Calculated properties

With PBEsol, we obtain for the band of the Si-O stretch of OH bonded to Hf and Si (one mode per cell) at the reacting site before the step O-HfCl3* + Me2NNH2 → O-HfCl2(NHNMe2)* + HCl (earlier: HfCl4 binds at O-H and loses Cl as HCl) on α-cristobalite SiO2(101) with 4.9 single silanols per nm² (1.6 nm² cell) a mean length of the stretching bonds of 1.685 Å.

With r2SCAN, we obtain for SiC (carborundum) in F-43m (under [221] uniaxial tensile stress) a Young's modulus (at small strain) of 532 GPa.

Calculations on Li_Be-V_O in wurtzite beryllium monoxide (charge -1, atom: Li with 3 O at 1.83 to 1.85 Å, part of the defect) with r2SCAN (remark: leaves out electrons in basins with no nucleus) yield a Bader charge of Li (ground state) of 0.81 e.

With LC-ωPBE-D3(BJ)/SMD//B3LYP-D4, we obtain for the aqueous cleavage of the Si-O bond of Si(C(CH3)3)(CH3)2-OSiH3 (a cluster model of a silylated oxide or low-k film) by acid hydrolysis with H3O⁺ (3 additional explicit water molecules, 1 M etchant, direct pathway without adduct formation) (remark: this method missed its lab check; the change with temperature is unreliable; probably too high, as the hydronium must stay beside the bond) a log10 of the Eyring rate per bond in s⁻¹ (80 °C, 1 mol/L of etchant) of -5.6 and a log10 of the Eyring rate per bond in s⁻¹ (160 °C, 1 mol/L of etchant) of -3.9.

With LAK on r2SCAN geometries, we obtain for a Ga atom (bonded to 4 O; 3.93 Å from the defect) at an O vacancy (charge +2; the missing O was bonded to 1 Ga and 2 Zn; nearest metals Zn at 1.8 Å, Ga at 1.9 Å, Zn at 2.2 Å, Ga at 3.1 Å and Zn at 3.4 Å) in amorphous gallium zinc oxide with an atomic Ga:Zn ratio of 1:2 (remark: such values missed their lab check; a learned potential made the glass; includes a lasting rearrangement of the glass) a quadrupole coupling C_Q of ⁷¹Ga of 12.8 MHz.

Calculations on an ordered monolayer of the thiol C11H24S (R-SH → RS* + ½ H2, R = undecyl) on pristine (111) facet of Ir (5.24 molecules per square nanometre, with 1 in the computational cell) with r2SCAN+rVV10 on rev-vdW-DF2 geometries (remark: this kind of calculation missed its lab check; such changes were mostly too negative) yield a change in work function on coating of -2.37 eV.

Calculations on C_O-F_O in ferroelectric orthorhombic hafnium(IV) oxide (charge 0, spin 1/2, on the O site with 3 Hf at a mean 2.10 Å and the O site with 4 Hf at a mean 2.18 Å, about C1 symmetry, nucleus: O with 3 Hf at 2.01 to 2.17 Å, 2.82 Å from the atom with the most spin) with HSE06 (remark: this charge is never the stable one; the electron may be partly the host's own) yield an isotropic ¹⁷O hyperfine coupling a of -7.86 MHz, an axial ¹⁷O hyperfine coupling b (A∥ = a + 2b) of -3.03 MHz, a quadrupole coupling eQVzz/h of ¹⁷O of 1.83 MHz, a field-gradient asymmetry η of 0.40, a net spin on the atom (in its Voronoi cell) of 0.018 electrons and a net s spin on the atom (in its PAW sphere) of 0.001 electrons.

Calculations on the etch step (*Ge)GeH2Cl + HF(g) → *GeH + GeH2ClF(g) (HF breaking the last Ge-Ge back bond) on slab of Ge(111) whose top-layer atoms are each capped with one H (1.25 nm² slab model) with RPBE//r2SCAN+rVV10 (remark: r2SCAN+rVV10 missed its lab check on barriers) yield an activation barrier (from the adsorbed state) of 1.81 eV, a transition-state energy (relative to the separated reactants) of 1.71 eV and a reverse barrier (from the adsorbed products) of 1.79 eV.

With r2SCAN with HSE06 band edges, we obtain for a P_i center in MgZn7Se8 in F-43m (alloy with ordered site occupancies) (remark: a lower state may be missing; the guest may have taken a host atom's site; a charge may not be stable; a further charge may be stable) a highest stable charge of 3 e.

With PBEsol, we obtain for perovskite-type SrHfO3 in which indium replaces 1 of the hafnium atoms and fluorine replaces 1 of the oxygen atoms in 8 formula units (lowest-energy configuration found, zero stress, space group P1) (remark: not checked against measurements) a lowest zone-center optical phonon (40-atom cell, no LO-TO splitting) of 69 cm-1 and a highest zone-center optical phonon (40-atom cell, no LO-TO splitting) of 800 cm-1.

Calculations on Si_B-V_N in hexagonal boron nitride (at the measured lattice, charge -1, spin 1/2, about C2 symmetry, nucleus: B with 3 N at 1.45 to 1.48 Å, 3.58 Å from the atom with the most spin) with HSE06 yield a quadrupole coupling eQVzz/h of ¹¹B of 3.58 MHz, a field-gradient asymmetry η of 0.14, a net spin on the atom (in its Voronoi cell) of 0.017 electrons, a net s spin on the atom (in its PAW sphere) of 0.001 electrons and a net p spin on the atom (in its PAW sphere) of 0.011 electrons.

With RPBE//rev-vdW-DF2, we obtain for the reaction Ni(CH2CHCH2)(Cp)* → Ni(CH2CCH2)(Cp)* + H* on Ni-terminated δ-Ni2Si(100) (axes b < a < c) precovered with 2.9 N(CH3)2 per nm² (lateral cell area: 1.05 nm²) (remark: the layer rearranges into a higher form than its reference, and a lower one may exist) an energy of the transition state relative to the gas-phase reactant of 2.77 eV.

Calculations on a Gd_B center in c-boron monophosphide (atoms exchanged with reservoirs of the pure elements) with r2SCAN with HSE06 band edges (remark: not converged with the cell's size; the guest's 4f shell is frozen; not checked against measurements) yield a formation energy with Fermi level in mid gap of 5.66 eV and a most stable charge with Fermi level in mid gap of 0.00 e.

With DLPNO-CCSD(T)/CBS//B3LYP-D4 plus ωB97M-V/SMD solvation, we obtain for Si-H bond oxidation by H2O2 together with F⁻ in water, with the Si(SiH3)2F-H cluster representing silicon (nonconcerted oxidation, 3 additional explicit H₂O, 1 M preformed etchant complex) (remark: this method missed its lab check) a Gibbs energy of the reactant complex relative to the separated reactants (25 °C) of 22.0 kJ/mol, a Gibbs energy of the intermediate relative to the separated reactants (adduct, 25 °C) of 23.8 kJ/mol, a Gibbs energy of the second transition state relative to the separated reactants (H-O forms, Si-H breaks, O-O breaks and H transfer, 25 °C) of 73.5 kJ/mol and a Gibbs energy of the product complex relative to the separated reactants (25 °C) of -448.9 kJ/mol.

With HSE06, we obtain for Ga_As-V_As in zinc-blende gallium monoarsenide in F-43m (lowest formation energy configuration for each q) a lowest principal value of the elastic dipole (positive if it expands the crystal) (charge -1, Fermi level at the valence band top) of -8.8 eV, a middle principal value of the elastic dipole (positive if it expands the crystal) (charge -1, Fermi level at the valence band top) of -0.2 eV and a highest principal value of the elastic dipole (positive if it expands the crystal) (charge -1, Fermi level at the valence band top) of 3.3 eV.

With r2SCAN with HSE06 band edges, we obtain for a Se_O center in tetragonal perovskite barium metatitanate (1b site, 2 Ti neighbours, mean distance 2.05 Å, μ_i = μ_i(elemental phase)) (remark: the perfect host is probably unstable at 0 K; not checked against measurements) a formation energy with Fermi level in mid gap of 5.77 eV and a most stable charge with Fermi level in mid gap of 0.00 e.

Calculations on TiN (titanium(III) nitride) in Fm-3m ((111)[11-2] shear loading, all other σ_ij = 0) with r2SCAN (remark: not checked against measurements; approximate; only a few wavevectors were tested) yield a true stress at the first instability (by a soft phonon) of 32.3 GPa and an engineering shear strain at the first instability of 16.3 %.

Calculations on an In atom (neighbours O at 2.13, 2.14, 2.16, 2.19, 2.31 and 2.35 Å; nearest metal Zn at 3.00 Å; 5.01 Å from the defect) at an O vacancy holding one H (charge 0; as H on metal; the missing O was bonded to 2 In and 2 Zn; nearest metals In at 1.7 Å, In at 2.1 Å, Zn at 2.5 Å, Zn at 2.7 Å and Zn at 2.9 Å) in amorphous In-Ga-Zn oxide (In:Ga:Zn = 5:1:6) with HSE06 on r2SCAN geometries (remark: a learned potential made the glass; it may ionize in a larger cell; this form is never the stable one in HSE06) yield a net s spin on the atom (in its PAW sphere) of 0.002 electrons, a net p spin on the atom (in its PAW sphere) of 0.001 electrons and a net d spin on the atom (in its PAW sphere) of 0.001 electrons.

Calculations on an extra Mn atom in OSG (SiCOH) with a methyl group on every Si (averaged over the lowest-energy site in each cell) with r2SCAN+rVV10 on r2SCAN geometries (remark: not checked against measurements; the glass is a bond-switching model) yield a transition level above valence band (+2/+1) of 2.45 eV and a transition level above valence band (+1/0) of 2.85 eV.

With rev-vdW-DF2, we obtain for the band of the umbrella of CH3 bonded to Al (the lower in wavenumber of 2 such; one mode per cell) at the reacting site after the step O-SiMe3* + Al2Me6 → O-Al2Me5* + SiMe4 (earlier: SiMe3(NMe2) binds at O-H and loses NMe2 as HNMe2) on hydroxylated α-Al2O3(0001), with 15.3 bridging OH per nm² (1.4 nm² cell) (remark: not checked against measurements; the product may have lower forms) an infrared intensity (per cell, field normal to the surface) of 21 km/mol.

With r2SCAN, we obtain for diffusion of interstitial bromine in TaC (tantalum(IV) carbide) in Fm-3m (resting state: Br_C + kicked-out C) (remark: not checked against measurements; the small cell strains the interstitial, raising its energy; the small cell strains the saddle, raising its energy; a lower path may have been missed) a migration barrier for diffusion in three dimensions (without zero-point energy) of 4.60 eV and a migration barrier for diffusion in three dimensions (with zero-point energy) of 4.60 eV.

With PBEsol on HSE06 geometries, we obtain for an Os_Al center in w-aluminium nitride (charge -2, spin 3/2, about C3v symmetry, nucleus: Os with 4 N at 2.10 to 2.21 Å, part of the defect and with the most spin) (remark: transition-metal guests' couplings missed their lab check; much of the isotropic part may be the PAW potential's error; the PAW potential made test molecules' isotropic parts too large; the orbital term is left out, and may be large; the isotropic part lacks core polarization) an isotropic ¹⁸⁹Os hyperfine coupling a of 48.6 MHz.

Calculations on In_Ga-Si_Ga in beta-gallium sesquioxide (charge +1, at a 6-fold site of Ga and a 4-fold site of Ga, C1 symmetry, local vibrational mode: the highest of 4, mainly a stretch of O-Si) with RPBE at r2SCAN's lattice (remark: its lab check passed, but had no case like this) yield a harmonic wavenumber of 896 cm-1.

With r2SCAN, we obtain for an O atom (bonded to 3 Ga and 1 Zn; to 2 Ga and 1 Zn without the defect; 2.88 Å from the defect) at interstitial H (charge -1; as a hydroxyl; nearest metals Zn at 2.4 Å, Zn at 2.5 Å, Ga at 2.6 Å, Zn at 2.7 Å and Ga at 2.9 Å) in amorphous gallium zinc oxide with an atomic Ga:Zn ratio of 1:1 (remark: not checked against measurements; a learned potential made the glass; metals trap two of the electrons; without the cell's charged background, about 0.2 eV higher per unit of positive charge; with the core hole its sign may differ) an initial-state O 1s binding-energy shift (relative to its element's mean in the defect-free film) of 0.27 eV and an initial-state O 1s binding-energy shift (relative to the same atom without the defect) of 0.06 eV.

With RPBE//r2SCAN+rVV10, we obtain for a neutral C atom on As's site in clean GaAs(110) (ε_∥ = +3.0%) (lateral cell area of 1.44 nm²) (remark: r2SCAN+rVV10 missed its lab check) a segregation energy from the sixth atomic layer to the top atomic layer (negative if favourable) of 0.11 eV, a segregation energy from the sixth atomic layer to the second atomic layer (negative if favourable) of -0.18 eV, a segregation energy from the sixth atomic layer to the third atomic layer (negative if favourable) of 0.06 eV and a segregation energy from the sixth atomic layer to the fourth atomic layer (negative if favourable) of -0.04 eV.

Calculations on the recoil ejection of Cl from the surface of Cl/Cu(100) at a coverage of 7.9 atoms/nm² (outward normal impulse on an outermost chlorine atom bound to the surface via 4 copper neighbors, recoil energy 3.582 eV, one trajectory in a 1.01 nm² simulation cell at 0 K) with r2SCAN molecular dynamics yield a rise of the Cl (at 13.54 fs) of 0.58 Å, a rise of the Cl (at 25.32 fs) of 1.02 Å, a rise of the Cl (at 42.02 fs) of 1.55 Å, a rise of the Cl (at 62.39 fs) of 2.08 Å, a rise of the Cl (at 82.54 fs) of 2.53 Å and a rise of the Cl (at 109.22 fs) of 3.04 Å.

With RPBE + defect scattering theory, we obtain for N_i-V_Y in Al3Y in P6_3/mmc (in a hole beside the vacant site) (remark: not checked against measurements) a residual resistivity in the dilute limit (averaged over directions) of 66.0 μΩ cm per at.%.

With a mean-field microkinetic model on optB88-vdW//rev-vdW-DF2 (worse than guessing on published processes), we obtain for thermal ALD of WSi2 on Si-terminated tetragonal WSi2(112) from W((CH3)3CN)2(N(CH3)2)2, then SiH4, then H2 (doses: 10 Pa for 2 s then 100 Pa for 10 s then 100 Pa for 10 s, with 5 s purges) (remark: this model missed its lab check; growth from the precursor alone may be false; the model has no sink for the precursor's carbon, so any that stays limits growth; saturation is unsure, as dense layers rebuild the surface; no growth of WSi2, with solid Si3N4 favoured; that may be false, as this functional puts deposition too far uphill) a net Si growth per cycle (200 °C) of 0.00 atoms/nm² and a net W growth per cycle (200 °C) of 0.00 atoms/nm².

With r2SCAN+rVV10, we obtain for a single Se atom with free-standing graphene containing a 21.8° tilt boundary of 5- and 7-membered rings (remark: barely checked against measurements) a binding energy (at its deepest site, against the free atom, positive if bound) of 0.81 eV.

Calculations on an ordered monolayer of the carboxylic acid C7H5F9O2 (R-COOH → RCOO* + H*, R = 1H,1H,2H,2H-perfluorohexyl, H* on a surface anion) on bare wurtzite ZnO(10-10) (2.98 molecules per square nanometre, with 1 in the computational cell) with rev-vdW-DF2 (remark: not checked against measurements) yield a reaction energy per molecule (from the uncoated surface and the gas, negative if favourable) of -2.81 eV and a reaction energy per area (from the uncoated surface and the gas, negative if favourable) of -8.4 eV/nm².

Calculations on the polar Pca2₁ phase of ZrO2 with 12.5 cat.% Tb and compensating vacancies on 3.12% of O sites (0 GPa, Zr28Tb4O62 quasirandom supercell, single configuration, single domain, 1-axis on the long axis, 3-axis on the polarization vector as defined from cubic fluorite) with HSE06 (remark: not checked against measurements; a more distorted form of the stress-free polar phase is lower) yield a piezoelectric constant e33 of -0.80 C/m², a piezoelectric constant e31 of -0.73 C/m², a piezoelectric constant e32 of -1.08 C/m², a piezoelectric constant e15 of -0.05 C/m² and a piezoelectric constant e24 of 0.72 C/m².

Calculations on oxygen vacancy with incorporated sulfur near the interface between amorphous Al2O3 and the amorphous InGa3Zn2O8 beneath it (z = 0.7 Å into amorphous Al2O3, with z = 0 at interface 1) with HSE06 (remark: one site in one model; the passivant doesn't stay bonded at the defect) yield a net spin moment (charge state +6) of 0.00 μB, a length of the S atom's shortest bond, to O (charge state +6) of 1.496 Å and an intrinsic atomic orbital (IAO) charge of the S atom (charge state +6) of 1.70 e.